SiBrCH3 adsorbed on the Si-terminated Mo5Si3(110) surface by r2SCAN+rVV10//rev-vdW-DF2 (remark: the same calculation in rev-vdW-DF2 missed its lab check) => formation energy ΔEf with respect to gaseous CH4, SiH4, HBr and H2 -1.74 eV
wurtzite AlN alloyed with Ca and Hf at 8.33% and 8.33% of the cation sites, respectively, biaxially strained (-2%) (0001) film, single Al40Ca4Hf4N48 SQS, coherent polarization reversal through the layered hexagonal phase by r2SCAN+rVV10 => transition-state volume per cation 20.04 Å3, c/a ratio at the saddle point 1.497, calculated bandgap energy (at the transition state) 2.42 eV
amorphous Ga-Zn oxide (Ga:Zn = 5:1), O atom (bonded to 3 Ga; 2.88 Å from the defect) at an O vacancy with one H 4.0 Å away (charge +1; as H on metal; the missing O was bonded to 3 Ga; the metals nearest to the vacant site are Ga at 1.7 Å, Ga at 2.1 Å, Ga at 2.4 Å, Ga at 3.0 Å and Ga at 3.4 Å) by HSE06 on r2SCAN geometries (remark: such values missed their lab check; a learned potential made the glass; includes a lasting rearrangement of the glass) => ¹⁷O C_Q 5.85 MHz
Zn(OH)(H2O)2-OIn(OH)2(H2O) cluster (model of an In-, Ga-, Zn- or Sn-based oxide such as IGZO or ITO) undergoing Zn-O bond cleavage by oxalic acid in aqueous solution, 3 extra explicit H2O, [etchant] = 1 M, incoming ligand coordinates to the metal first by B3LYP-D4/C-PCM (remark: this method missed its lab check; the metal has fewer neighbors than in many solids, so may react far more easily than its film; the metal may hold too few waters; ωB97M-V's barriers on metals are below measured ones; forms with a further bridge, which can be much lower, were left out) => free energy difference at 25 °C between the two points that fix the ωB97M-V barrier (upper minus lower) 35.3 kJ/mol
amorphous InGaZnO_x (In/Ga/Zn molar ratio 1/1/2), Zn atom (bonded to 4 O; 3.21 Å from the defect) at an O vacancy holding one H (charge -1; as H on metal; the missing O was bonded to 1 In, 1 Ga and 1 Zn; nearest metals Ga at 1.7 Å, In at 2.2 Å, Zn at 2.4 Å, Zn at 3.1 Å and Zn at 3.2 Å) by LAK on r2SCAN geometries (remark: such values missed their lab check; a learned potential made the glass; it may ionize in a larger cell; metals trap two of the electrons, and in HSE06 such forms are almost never as stable as charge +1) => zinc-67 quadrupolar coupling C_Q -19.6 MHz
Zr2Al2O7 (amorphous), reaction Al-O + H2 → Al-H + H-O of one molecule with one Al-O bond, at a single typical bond 2.08 Å long, where the attacked aluminum has 5 Al–O bonds and the leaving oxygen has 2 O–Al and 2 O–Zr bonds, the reacting one at 91°, 94° and 109° to the others by PBE0-D3(BJ) on r2SCAN+rVV10 geometries (remark: the same calculation in r2SCAN+rVV10 missed its lab check on reaction energies; a learned potential made the glass; other bonds change too; the search is unsure in glasses with a metal) => E(product) − E(empty glass) − E(free molecule) 1.04 eV
α-AlF3(01-12) decorated with a single added AlF3 unit, ligand transfer F* + TiCl4 → Cl* + TiFCl3, which hands Cl to the added Al atom (originally bonded to 5 F; already with 2 Cl in place of as many F), 1.92 nm² surface cell by HSE06-D3(BJ)//r2SCAN+rVV10 (remark: r2SCAN+rVV10 missed its lab check on barriers; a higher saddle may lie on the way; a lower path may exist; other bonds change too; the barrier may be largely the molecule's release from another site; the product has a lower form) => max_(i<j) (Ej − Ei) along the reaction path, including desorption 2.43 eV
gas-phase addition Rh(Me-amd)(CO)2 + SiH2Cl2 = Rh(Me-amd)(SiH2Cl)Cl(CO)2, Me-amd: N,N'-dimethylacetamidinate by transition-state theory with Eckart tunneling on PW6B95-D3(BJ)//ωB97X-D3(BJ) (remark: the same calculation in ωB97M-V missed its lab check on rates; a lower saddle may exist; may be far slower at low pressure) => common logarithm of the high-pressure limiting rate coefficient in cm³ molecule⁻¹ s⁻¹ at 100 °C -26.7, common logarithm of the high-pressure limiting rate coefficient in cm³ molecule⁻¹ s⁻¹ at 200 °C -24.3, common logarithm of the high-pressure limiting rate coefficient in cm³ molecule⁻¹ s⁻¹ at 300 °C -22.8, common logarithm of the high-pressure limiting rate coefficient in cm³ molecule⁻¹ s⁻¹ at 400 °C -21.7
the reaction RhCl(CO)2* → Rh(CO)2* + Cl* on Rh(211) precovered with 3.7 Si per nm², 1.07 nm² cell by RPBE//rev-vdW-DF2 (remark: a bond is so stretched that an adsorbate may be little more than its pieces; a ligand is bound by another atom than usual; an adsorbed state may be short-lived; it may split as it lands; no saddle, as the path falls straight to the products) => ΔE_max of the proposed path vs. adsorbed reactant 0.06 eV
HfO2(-111) (monoclinic, fluorinated, F coverage 18.3 nm⁻²), Cl atom (bonded to Ta; Cl-Ta 2.26 Å; one of 2 alike) of intact adsorbed TaCl5, coverage 0.76 × 10¹⁴ cm⁻² by PBEsol ΔSCF on r2SCAN+rVV10 geometries (remark: its lab check passed, but had no case like this; the surface is metastable, as it has a lower form; partly dissociated, with a bond stretched by over 18%; a bond of the surface opens) => Cl 2p3/2 BE (vs. E_vac of the adsorbate-free surface, one-point calibration to experiment) 206.39 eV
rocksalt magnesia, Pb substituting for Mg, charge +1, spin 1/2, about Oh symmetry, nucleus: Mg with 6 O at 2.03 to 2.11 Å, 4.27 Å from the atom with the most spin, mean of 6 alike by HSE06 (remark: the isotropic part lacks core polarization) => isotropic hyperfine constant a(²⁵Mg) -3.77 MHz, anisotropic ²⁵Mg hyperfine coupling constant b (A∥ = a + 2b) -0.39 MHz
β-gallium(III) oxide, Ca-Ge pair (Ca_Ga–Ge_Ga), charge +1, spin 1/2, on the Ga site with 4 O at a mean 1.84 Å and the Ga site with 6 O at a mean 2.00 Å, about C1 symmetry, nucleus: O with 2 Ga at 1.91 to 2.07 Å and 1 Ca at 2.31 Å, with the most spin by r2SCAN on HSE06 geometries (remark: in a test radical the isotropic part was over 25% off the all-electron value) => isotropic hyperfine parameter a for ¹⁷O -91.3 MHz, A_dip(¹⁷O) (A∥ = A_iso + 2A_dip) -109 MHz
C-type scandia, Ti interstitial by DD-RSH-CAM (remark: a lower state may be missing; this method missed its lab check on levels) => ZPL for capture of a valence-band hole (initial charge state +2) 3.97 eV, Franck–Condon shift for hole capture at charge +2 1.24 eV, emission maximum assuming radiative hole capture by a center of charge +2 2.73 eV, 300 K emission peak width (FWHM) for capture of a VBM hole by the +2 charge state 0.74 eV
amorphous In-Zn oxide (In:Zn = 1:3), Zn atom (bonded to 4 O; 3.30 Å from the defect) at an O vacancy (charge +2; the missing O was bonded to 1 In and 3 Zn; nearest metals Zn at 2.2 Å, Zn at 2.4 Å, Zn at 2.4 Å, In at 2.6 Å and Zn at 3.1 Å) by r²SCAN (remark: such values missed their lab check; a learned potential made the glass) => zinc-67 quadrupolar coupling C_Q -15.6 MHz, quadrupolar asymmetry parameter ηQ 0.73
gaseous ZnEt(NiPr2), name: (diisopropylamido)(ethyl)zinc by G0W0@ωB97X-D3(BJ)//ωB97X-D3(BJ) (remark: not checked against measurements) => BE of occupied level 26 (levels counted from the highest, degeneracies grouped) 24.8 eV, BE of occupied level 27 (levels counted from the highest, degeneracies grouped) 27.1 eV
bixbyite yttria, Ca-Hf pair (Ca_Y–Hf_Y), defect charge -1, S = 1/2, Y positions (6 × O, d_avg = 2.28 Å) and (6 × O, d_avg = 2.28 Å), ~C1 point symmetry by PBEsol on HSE06 geometries => spin population summed over all Ca atoms 0.00 electrons, spin population summed over all Hf atoms 0.01 electrons, spin population summed over all O atoms 0.40 electrons, spin population summed over all Y atoms 0.59 electrons
gas-phase dissociation Mg(NH2)(OtBu) → Mg(NH2) + OtBu by CCSD(T)//ωB97X-D3(BJ) (remark: not checked against measurements) => D_0 4.35 eV
gaseous MgH(OiPr), name: hydrido(isopropoxo)magnesium by G0W0@ωB97X-D3(BJ)//ωB97X-D3(BJ) (remark: not checked against measurements) => BE of occupied level 2 (levels counted from the highest, degeneracies grouped) 10.7 eV, BE of occupied level 3 (levels counted from the highest, degeneracies grouped) 12.6 eV, BE of occupied level 4 (levels counted from the highest, degeneracies grouped) 13.3 eV, BE of occupied level 5 (levels counted from the highest, degeneracies grouped) 13.6 eV, BE of occupied level 6 (levels counted from the highest, degeneracies grouped) 14.5 eV, BE of occupied level 7 (levels counted from the highest, degeneracies grouped) 15.1 eV
monoclinic ZrO2 (space group P21/c), Ga on Zr's site next to Hf on Zr's site, charge 0, spin 1/2, about C1 symmetry, nucleus: Zr with 7 O at 2.05 to 2.29 Å, 2.29 Å from the atom with the most spin by r2SCAN on HSE06 geometries (remark: a lower, rearranged state exists; the isotropic part lacks core polarization; in a test radical the isotropic part was over 25% off the all-electron value) => anisotropic component (A∥ − A_iso)/2 of the ⁹¹Zr hyperfine tensor 0.59 MHz
4H-silicon carbide, Rh substituting for Si, 4H polytype, charge -1, spin 1, on the hexagonal site of Si, about Cs symmetry, nucleus: C with 4 Si at 1.87 to 1.89 Å, 4.77 Å from the atom with the most spin, mean of 4 alike by DD-PBE0 on HSE06 geometries (remark: the ground state is unsure) => ¹³C Fermi contact term a 7.36 MHz, b(¹³C) (where A∥ = a + 2b) 0.89 MHz, spin density integrated over the atom's Voronoi cell 0.017 electrons
wurtzite zinc(II) oxide (space group P6_3mc), N-Li pair (N_O–Li_i), charge +1, spin 1/2, about Cs symmetry, nucleus: N with 4 Zn at 1.96 to 2.18 Å, part of the defect and with the most spin by HSE06 => isotropic ¹⁴N hfcc 21.7 MHz, ¹⁴N anisotropic hyperfine constant b (A∥ = a + 2b) 33.3 MHz, quadrupolar coupling constant CQ for nitrogen-14 5.74 MHz, electric field gradient asymmetry parameter 0.06, spin density integrated over the atom's Voronoi cell 0.735 electrons, local s-channel spin population (PAW-sphere projection) 0.017 electrons
amorphous In-Zn-O with In:Zn = 5:1, O atom (bonded to 3 In; 2.92 Å from the defect) at an O vacancy holding one H (charge +1; as H on metal; the missing O was bonded to 2 In and 2 Zn; nearest metals Zn at 1.9 Å, In at 2.2 Å, In at 2.3 Å, Zn at 2.7 Å and In at 3.8 Å) by r²SCAN (remark: not checked against measurements; a learned potential made the glass; without the cell's charged background, about 0.2 eV higher per unit of positive charge; with the core hole its sign may differ) => ΔEB(O 1s, initial state) with respect to the pristine-film O average -0.32 eV, initial-state contribution to the O 1s binding energy shift, referenced to the same atom with no defect present 0.17 eV
wurtzite GaN (space group P63mc), Cd on Ga's site next to interstitial Li, charge +1, spin 1/2, about Cs symmetry, nucleus: Ga with 4 N at 1.94 to 1.95 Å, 1.95 Å from the atom with the most spin by DD-PBE0 on HSE06 geometries => CQ(⁶⁹Ga) 8.91 MHz, spin density integrated over the atom's Voronoi cell -0.004 electrons
Fe at the coincidence boundary between Mo (001) and TiN (001), 1 solute per 0.79 nm², 8:9 surface unit cell match, twist angle 45°, TiN strain -0.7% and -0.7% by RPBE (remark: the same calculation in r2SCAN missed its lab check; an idealized interface, with no sites tried inside the TiN) => change in Griffith work of interfacial separation per solute atom (Rice-Wang, negative if embrittling), solute on the molybdenum fracture surface 0.90 eV